Calculated properties

Within rVV10, PtS3Se3Ti2 (space group No. 156) is found to have a DOS near EF (about ±0.2 eV) of 0.237 states/eV per atom, a Hill shear modulus of 24.21 GPa, a Young's modulus (Voigt–Reuss–Hill average) of 60.73 GPa, a C11 of 125.2 GPa, a C12 of 35.54 GPa and a C13 of 20.04 GPa. Within SOGGA, Al3Ca2 (space group No. 71) is found to have a formation energy per atom of -0.19 eV atom⁻¹.